DFT results

r2SCAN+rVV10//rev-vdW-DF2 gives the reaction Ru(EtCp)(dmpd)* → Ru(CH3C(CH)CHC(CH2)CH3)(EtCp)* + H* on Ru(10-15) (dmpd: 2,4-dimethylpentadienyl) (remark: this method puts whole depositions too far uphill) a ΔE_rxn (species adsorbed separately) of -1.56 eV. r2SCAN ΔSCF on r2SCAN+rVV10 geometries gives a C atom (bonded to H, N and C, and to Si of the surface) of intact adsorbed pyrrole on dehydrated amorphous SiO2 surface exposing strained silicon atoms and bearing 1.4 free OH groups per square nanometer (adsorbed at a surface density of 0.69 × 10¹⁴ per cm²) (remark: not checked against measurements; one small patch, and a learned potential made the glass; the surface is metastable, as it has a lower form) a core-level C 1s binding-energy shift (relative to C bonded to H, N and C in gaseous pyrrole) of 1.33 eV, an initial-state part of the C 1s shift (relative to C bonded to H, N and C in gaseous pyrrole) of 2.02 eV and a final-state (screening) part of the C 1s shift (relative to C bonded to H, N and C in gaseous pyrrole) of -0.69 eV. ωB97X-D3(BJ) gives gaseous MoMeCl3⁺ (doublet, cation of: trichloro(methyl)molybdenum) a q_Hirshfeld(Mo) of 0.80 e, a Hirshfeld charge on the CH₃ ligand of 0.09 e, a minimum Hirshfeld atomic charge q(Cl) of 0.03 e, a highest net charge on an individual chlorine atom from Hirshfeld population analysis of 0.06 e, an integrated spin density on the Mo atom (Hirshfeld partitioning) of 0.78 and a Hirshfeld spin on the Me ligand of 0.03. CCSD(T)//ωB97X-D3(BJ) gives the gas-phase dissociative electron attachment e⁻ + Hdmap → CH3CH(CH2)OH + NMe2⁻ (parent molecule: 1-dimethylamino-2-propanol) (remark: not checked against measurements) a 0 K thermochemical threshold energy of 2.98 eV. BEEF-vdW on rev-vdW-DF2 geometries predicts that an ordered monolayer of the phosphonic acid C2H7O3P (R-PO(OH)2 → RPO3H* + ½ H2, R = ethyl) on bare Cu(111) (4.55 molecules per nm², 1 per cell) (remark: this kind of calculation missed its lab check; such changes were mostly too negative) has a work function difference (coated minus uncoated) of -0.97 eV. a collision-limit estimate on ωB97M-V//PBE0-D3(BJ) gives the gas-phase reaction SnCl3(NHiPr) → SnCl3 + NHiPr (remark: not checked against measurements) a common logarithm of an upper bound on the high-pressure-limit rate constant in s⁻¹ at 200 °C of -10.7, a common logarithm of an upper bound on the high-pressure-limit rate constant in s⁻¹ at 300 °C of -5.3 and a common logarithm of an upper bound on the high-pressure-limit rate constant in s⁻¹ at 400 °C of -1.5. r2SCAN+rVV10 predicts that polar orthorhombic (Pca21) Hf0.5Zr0.5O2 with Cd on 6.25% of the cation sites and compensating vacancies on 3.12% of the O sites (no applied stress, one quasirandom Hf15Zr15Cd2O62 supercell, single-domain homogeneous reversal, Pbcm-mediated, O crossing from one side of the cation planes to the other) has a volume per cation site (TS) of 33.12 Å^3 and a computed band gap E_g (at the transition state) of 3.39 eV. ωB97M-V//ωB97X-D3(BJ) predicts that NH2⁺ formation by elimination of neutral SnF2 from gas-phase SnF2(NH2)⁺ (remark: not checked against measurements; a structure keeps a stray imaginary mode) has an E_diss at 0 K of 3.35 eV. r2SCAN+rVV10 predicts that a substrate-free film comprising 8 (111) cation planes of the cubic HfO2 crystal (P-43m) (unpassivated, symmetry enforced) (remark: not checked against measurements; keeps its phase only while its symmetry is held) has an ECoN in cation layer 1 (numbered from the side with the higher vacuum level) of 6.5, an ECoN in cation layer 2 (numbered from the side with the higher vacuum level) of 7.4, an ECoN in cation layer 3 (numbered from the side with the higher vacuum level) of 7.3, an ECoN in cation layer 4 (numbered from the side with the higher vacuum level) of 7.3, an ECoN in cation layer 5 (numbered from the side with the higher vacuum level) of 7.3 and an ECoN in cation layer 6 (numbered from the side with the higher vacuum level) of 7.3. ωB97M-V/SMD//B3LYP-D4 predicts that the aqueous cleavage of the Si-N bond of Si(OH)3-NH2 (a cluster model of silicon nitride) by OH⁻ with N(CH3)4⁺ (3 further explicit waters, etchant at 1 mol/L, its parts already together, associative path) (remark: this method missed its lab check; in ωB97M-V/SMD it lies below a neighboring minimum, so is no barrier from that side) has a Gibbs free energy change at 25 °C from the isolated reactants to the third transition state (transfer of hydrogen) of -4.7 kJ mol⁻¹ and a G(TS4) − G(separated reactants) for Si-N cleavage at 25 °C of -12.3 kJ mol⁻¹. r2SCAN gives C solutes at the symmetric Σ11 (113)[1-10] tilt boundary in fcc Rh (1.19 solutes per nm² of boundary) (remark: this method missed its lab check) an impurity segregation energy at its preferred segregation site, relative to its preferred site in bulk rhodium (negative if bound) of -0.30 eV. r2SCAN with semicore states gives an O atom (bonded to 4 In at 2.16 to 2.37 Å) in amorphous InZnO_x (In/Zn = 2/1) (defect-free, melt-quenched sample 2) (remark: such values missed their lab check; a learned potential made the glass) a ¹⁷O C_Q of -2.54 MHz. ωB97M-V//ωB97X-D3(BJ) gives the gas-phase dissociative electron attachment e⁻ + Cu(nacnac)(CO) → Cu(CO)⁻ (as loosely held pieces) + nacnac (nacnac: N,N'-dimethyl-2,4-pentanediiminato) (remark: not checked against measurements; a ground state's spin is unsure) a 0 K thermochemical threshold energy of 3.57 eV. B2GP-PLYP-D3(BJ)//ωB97X-D3(BJ) gives the gas-phase dissociative ionization e⁻ + CuCl(NH3) → Cu(NH3) + Cl⁺ + 2 e⁻ (remark: not checked against measurements) a 0 K thermochemical threshold energy of 17.87 eV. r2SCAN+rVV10//rev-vdW-DF2 predicts that the surface reaction CH2CHCHC* → CHCHCHC* + H* on the Al-terminated γ-TiAl(110) surface (remark: the same calculation in rev-vdW-DF2 missed its lab check; the slab's lower magnetic state isn't used) has a barrier height from the adsorbed reactant to the transition state of 0.62 eV. HSE06 (partly with r2SCAN force constants) + T-matrix and Boltzmann transport predicts that substitutional Cl on the As site in zinc blende indium(III) arsenide (F-43m) (defects of charge +2, ignoring scattering from mobile carriers) (remark: the same calculation in r2SCAN missed its lab check on dopants that give free carriers; the defect's scattering is probably a little low) has a defect concentration giving Δκ_L/κ_L,0 = −10% at 300 K of 2e+18 cm^-3 and a defect concentration giving Δκ_L/κ_L,0 = −50% at 300 K of 4.5e+19 cm^-3. transition-state theory on r2SCAN+rVV10 predicts that the reaction SiCl4 → SiCl3* + Cl* (opening one of the surface's Si-Si bonds) on Si(100)-(2×1), with one Cl on each dimer atom (1.18 nm² cell, gas at 10 Pa) (remark: this method missed its lab check on sticking probabilities) has an activation energy for reaction out of the adsorbed state from the Arrhenius equation at 250 °C of 3.85 eV, a log10 of the forward prefactor in s⁻¹ at 250 °C, with the adsorbed state as the initial state of 12.1, a decadic logarithm of the rate coefficient in s⁻¹ for reaction out of the adsorbed state at 250 °C of -25.0, a log10(k_−1/s⁻¹) for the reverse step at 250 °C of -3.0 and a log10 of the one-way (forward) rate per site in s⁻¹ at 250 °C, with no reverse reaction of -34.8. rev-vdW-DF2 on r2SCAN+rVV10 geometries gives the reaction Si-O + NH3 → Si-NH2 + H-O of one molecule with one Si-O bond in Si2N2O glass (single typical site: bond length 1.61 Å, Si under attack with 3 O and 1 N neighbors, departing O with 2 Si neighbors and a bond angle of 122°) (remark: barely checked against measurements; a learned potential made the glass; other bonds change too; probably about 0.2 eV too low, to judge by coupled cluster on molecules; includes the molecule's move from another atom, where it may react more easily; the attacked bond doesn't fully break) an energy barrier relative to the most stable pre-reaction complex at the bond of 2.62 eV. RPBE//rev-vdW-DF2 gives the reaction Ni(iPr-amd)2(g) + 2 SiH3N(CH3)2(g) → NiSi2(s) + 2 CH3CH(CH3)NC(CH3)NC(CH3)CH3(g) + 2 CH3NCH2(g) + 5 H2(g) (iPr-amd: N,N'-diisopropylacetamidinate) (remark: this method missed its lab check, putting depositions too far uphill) an electronic reaction energy ΔE_r of 1.51 eV, a reaction free energy ΔG(T = 200 °C, p_i = 1 bar for each gas) of -3.25 eV, a reaction free energy ΔG(T = 300 °C, p_i = 1 bar for each gas) of -4.07 eV and a reaction free energy ΔG(T = 400 °C, p_i = 1 bar for each gas) of -4.90 eV. RPBE//rev-vdW-DF2 gives Ti(CH3)2(a) → Ti(CH2)(CH3)(a) + H(a) on TiN(100)-N/Ti (remark: the barrier may be too low, as DFT didn't follow the whole path; the top lies below the separated reactants or products) a barrier height from the adsorbed reactant to the transition state of 0.71 eV. rev-vdW-DF2 gives Al(CH3)F2(a) → Al(CH3)F(a) + F(a) on IrAl(110)-Al/Ir (remark: this method puts whole depositions too far uphill) a ΔE_rxn (species adsorbed separately) of 0.69 eV. HSE06 on r2SCAN geometries predicts that the extrinsic SF on (111) in cubic silicon carbide (F-43m) (remark: not checked against measurements) has a fault energy per unit area of -9.9 mJ/m². r2SCAN+rVV10 gives a free-standing (0001) film of 6 cation layers cut from wurtzite (P63mc) ZnO (2×2 cell, with 2 × (F⁻ added on the positive face and H⁺ added on the negative face) per 36 Å² cell) (remark: not checked against measurements) a mean M–(μ_3-O) bond distance on the face with negative bound charge of 1.89 angstrom, an average partial charge (Bader) of O with cation coordination number 3 at the negative polar surface of -1.25 e, a d_avg(OH–cation) for 3-fold coordination at the negative polar surface of 2.05 angstrom and an average Bader charge of OH coordinated to 3 cations on the negatively polarized surface of -0.65 e. PBEsol predicts that Y-doped layered hexagonal Al0.83Sc0.17N (8.33% of cation sites, layers held flat) (cell and ions relaxed to zero stress, single Al36Sc8Y4N48 SQS cell) (remark: not checked against measurements) has a ΔE relative to wurtzite of 112.4 meV per formula unit. RPBE predicts that diffusion of the Mo self-interstitial along the (112)[1-10] symmetric tilt grain boundary in C11b MoSi2 (remark: not checked against measurements) has an energy of the defect at the boundary minus that of the same defect in bulk MoSi2 of -5.66 eV. r2SCAN-D4/SMD//B3LYP-D4 predicts that the aqueous cleavage of the P-O bond of [PH(O)(OH)-OPH(O)2]⁻ by water (in neat water with 3 additional explicit waters, direct route without adduct formation) (remark: this method missed its lab check) has a maximum Gibbs energy rise from the reactants or any minimum to a later transition state at 25 °C of 99.2 kJ mol⁻¹ and a log10(k_Eyring/s⁻¹) per bond at 25 °C in pure water of -4.6. r2SCAN predicts that the 14 non-hydroxyl O atoms (those within 4 Å of the defect) at interstitial H (charge +1; as a hydroxyl; nearest metals Zn at 2.3 Å, Ga at 2.4 Å, Zn at 2.8 Å, In at 3.0 Å and Ga at 3.1 Å) in InGaZnO4 in the amorphous phase (remark: not checked against measurements; a learned potential made the glass; the structure isn't a minimum in HSE06; includes a lasting rearrangement of the glass; without the cell's charged background, about 0.2 eV higher per unit of positive charge) has a site-averaged initial-state O 1s CLBE shift relative to the same sites without the defect of 0.13 eV. rev-vdW-DF2 predicts that an adsorbed layer of SiH3 on Si-terminated CoSi2(111) (slab area 1.12 × 10⁻¹⁴ cm² per cell) has an eΦ at an adsorbate coverage of 3.6 per nm² of 4.90 eV, a mean atoms-in-molecules (Bader) net charge per adsorbate at 3.6 per square nanometre of -0.05 e, an eΦ at an adsorbate coverage of 4.5 per nm² of 4.70 eV, a mean atoms-in-molecules (Bader) net charge per adsorbate at 4.5 per square nanometre of -0.07 e, an eΦ at an adsorbate coverage of 5.4 per nm² of 4.61 eV and a mean atoms-in-molecules (Bader) net charge per adsorbate at 5.4 per square nanometre of -0.09 e. r2SCAN predicts that Ge (Fd-3m) (in tension along [110], other stresses relaxed) has a true axial stress σ_t under 15% tensile strain of 12.3 GPa, a true axial stress σ_t under 17.5% tensile strain of 13.1 GPa, a true axial stress σ_t under 20% tensile strain of 13.3 GPa, a true axial stress σ_t under 22.5% tensile strain of 13.3 GPa, a true axial stress σ_t under 25% tensile strain of 13.4 GPa and a true axial stress σ_t under 27.5% tensile strain of 13.3 GPa. harmonic transition-state theory on rev-vdW-DF2 gives the elementary step NH2NH* + * → NH2* + NH* on Ir(211) (remark: this method missed its lab check on barriers) a base-10 logarithm of the forward reaction rate constant in s⁻¹ at 200 °C of 8.4, a base-10 logarithm of the forward reaction rate constant in s⁻¹ at 300 °C of 9.5, a base-10 logarithm of the forward reaction rate constant in s⁻¹ at 400 °C of 10.3 and a log10 of the site-normalized backward rate constant in s⁻¹ at unit coverages, 300 °C of -7.9. r2SCAN+rVV10//rev-vdW-DF2 predicts that the reaction RhF* + H* → Rh* + HF* on Al/Rh-terminated RhAl(110) (remark: the same calculation in rev-vdW-DF2 missed its lab check; the saddle is only one stage's, and another may be higher; DFT didn't follow the whole path) has an activation energy relative to the separately adsorbed reactants of 0.67 eV. rev-vdW-DF2 gives the reaction Al(CH3CH(CH2)CH3)Br2* → AlBr2* + CH3CH(CH2)CH3* on Al-terminated Al3Ta(110) a length of the breaking Al-C bond in the transition state of 2.68 angstrom, an imaginary frequency of the transition state (magnitude, rigid slab) of 86 cm-1, a net Bader charge on the adsorbate in the activated complex of -1.09 e and a zero-point energy correction to the forward activation energy of 0.00 eV.